{"compound": "Ta2HfV2C5", "space_group": "R3m, rhombohedral", "system": "B-on-C substitution (next to 3 Hf and 3 Ta), 1 in 20", "method": "HSE06", "remark": "doubtful", "substitutional energy [eV]": 0.71}
{"compound": "Cr2La2C3", "space_group": "C2/m, monoclinic", "system": "Mo-on-Cr substitution, 1 in 8", "method": "PET-OMat-S (machine-learned potential)", "substitutional energy [eV]": 0.17}
{"compound": "Ag3Al5", "space_group": "P-4m2", "system": "Cd substituting for Ag (next to 4 Ag and 8 Al), 1 in 12", "method": "r2SCAN+SOC", "substitutional energy [eV]": 0.40}
{"compound": "stannite Cu2HgSiTe4", "space_group": "I-42m", "system": "Sn substituting for Te, 1 in 16", "method": "rVV10", "remark": "doubtful: it includes the strain energy of another functional's geometry", "substitutional energy [eV]": 1.03}
{"compound": "Sn2Rh3Ca", "space_group": "P6mm, hexagonal", "system": "Sr-on-Ca substitution, 1 in 6", "method": "PBEsol", "substitutional energy [eV]": 0.06}
{"compound": "stannite-type SnZnCu2S4", "system": "Na-on-Zn substitution, 1 in 4", "method": "PET-OMAD-S (machine-learned potential)", "substitutional energy [eV]": 0.15}
{"compound": "AgLa3Mg2", "space_group": "P4/mmm, tetragonal", "system": "Au-on-Ag substitution, 1 in 4", "method": "PET-OMAD-S (machine-learned potential)", "substitutional energy [eV]": -1.10}
{"compound": "SnRh3", "space_group": "I4/mmm, tetragonal", "system": "Ga-on-Sn substitution, 1 in 8", "method": "PBEsol", "substitutional energy [eV]": -0.15}
{"compound": "TiHf2Mg2", "space_group": "I4/mmm, tetragonal", "system": "Zn-on-Mg substitution, 1 in 10", "method": "PBEsol", "substitutional energy [eV]": -0.15}
{"compound": "Ga6In2P7As", "space_group": "R3m, rhombohedral", "system": "Cd-on-Ga substitution (site 6 of 6), 1 in 18", "method": "r2SCAN", "substitutional energy [eV]": 1.47}
{"compound": "Ga5Zr3", "space_group": "Cmcm, orthorhombic", "system": "Al-on-Ga substitution (site 1 of 3), 1 in 20", "method": "HSE06", "substitutional energy [eV]": 0.16}
{"compound": "Al4AgCo2", "space_group": "R3m, rhombohedral", "system": "Fe-on-Co substitution (3-fold site), 1 in 8", "method": "PET-OMat-S (machine-learned potential)", "substitutional energy [eV]": 0.06}
{"compound": "HgMnTe2", "space_group": "R-3m, rhombohedral", "system": "In-on-Hg substitution, 1 in 7", "method": "r2SCAN", "remark": "doubtful: it relaxed to a cell whose proportions differ from the given one's by over 8%", "substitutional energy [eV]": -0.59}
{"compound": "Cu13Au2", "space_group": "P-1, triclinic", "system": "Pd-on-Au substitution, 1 in 4", "method": "HSE06", "substitutional energy [eV]": -0.44}
{"compound": "cubic perovskite MoBaO3", "system": "Ca-on-Mo substitution, 1 in 8", "method": "TM", "remark": "doubtful: it includes the strain energy of another functional's geometry", "substitutional energy [eV]": -2.03}
{"compound": "Sn3GaAg4Sr2", "space_group": "C222, orthorhombic", "system": "Ba-on-Sr substitution, 1 in 6", "method": "HSE06", "substitutional energy [eV]": -0.16}
{"compound": "Ga4Pd2PtBa", "space_group": "R-3m, rhombohedral", "system": "Al-on-Ga substitution (13-fold site), 1 in 16", "method": "PET-MAD-S 1.6 (machine-learned potential)", "substitutional energy [eV]": -0.72}
{"compound": "Ga2NP", "space_group": "Cm, monoclinic", "system": "Si-on-Ga substitution (site 1 of 6), 1 in 12", "method": "HSE06", "substitutional energy [eV]": 0.79}
{"compound": "GeSi5C5Sn", "space_group": "Pm", "system": "P substituting for Sn, 1 in 4", "method": "r2SCAN", "substitutional energy [eV]": -0.71}
{"compound": "V2BaP2", "space_group": "I4/mmm, tetragonal", "system": "Mo-on-vanadium substitution, 1 in 10", "method": "LDA", "remark": "doubtful: it includes the strain energy of another functional's geometry", "substitutional energy [eV]": 0.33}
{"compound": "Ga3Ni4Mg", "space_group": "R-3m, rhombohedral", "system": "Al-on-Ga substitution (8-fold site), 1 in 12", "method": "HSE06", "substitutional energy [eV]": -0.51}
{"compound": "Fe6B2Si", "space_group": "Immm", "system": "Os substituting for Fe (10-fold site), 1 in 24", "method": "r2SCAN", "substitutional energy [eV]": 0.52}
{"compound": "Al2ScCNO", "space_group": "R-3m, rhombohedral", "system": "La-on-Sc substitution (next to 6 C), 1 in 6", "method": "HSE06", "remark": "doubtful: it includes the strain energy of another functional's geometry", "substitutional energy [eV]": 3.51}
{"compound": "delta-WN", "space_group": "P-6m2, hexagonal", "system": "Rh-on-W substitution, 1 in 18", "method": "BLYP", "remark": "doubtful: it includes the strain energy of another functional's geometry", "substitutional energy [eV]": -0.23}
{"compound": "HfTi3CN3", "space_group": "Pm-3m, cubic", "system": "Zr-on-Hf substitution, 1 in 4", "method": "PET-MAD-S 1.6 (machine-learned potential)", "substitutional energy [eV]": 0.23}
{"compound": "Sn3Au2Pd", "space_group": "R-3c, rhombohedral", "system": "Ag-on-Pd substitution, 1 in 4", "method": "PBEsol", "substitutional energy [eV]": 1.03}
{"compound": "Mo2WTaSe8", "space_group": "Cm, monoclinic", "system": "Bi-on-Mo substitution (site 1 of 2), 1 in 4", "method": "rVV10", "substitutional energy [eV]": 4.26}
{"compound": "TiNaCsO3", "space_group": "Cmcm, orthorhombic", "system": "H-on-O substitution (6-fold site), 1 in 18", "method": "r2SCAN+D3(BJ)-ATM", "substitutional energy [eV]": 5.42}
{"compound": "GdB4", "space_group": "P4/mbm", "system": "N substituting for B (site 3 of 3), 1 in 32", "method": "HSE06", "remark": "doubtful: it includes the strain energy of another functional's geometry", "substitutional energy [eV]": 2.66}
{"compound": "RuNi3Al4", "space_group": "Cmmm", "system": "Ir substituting for Ru, 1 in 4", "method": "optPBE-vdW", "substitutional energy [eV]": -0.40}
{"compound": "Al3Ga2N5", "space_group": "Imm2, orthorhombic", "system": "Cd-on-Al substitution (site 2 of 2), 1 in 15", "method": "PET-OMat-S (machine-learned potential)", "substitutional energy [eV]": 5.16}
{"compound": "KBa3Ru2O9", "space_group": "P-3m1", "system": "S substituting for O (5-fold site), 1 in 18", "method": "MACE-MPA-0 (machine-learned potential)", "remark": "not the ground state", "substitutional energy [eV]": 1.93}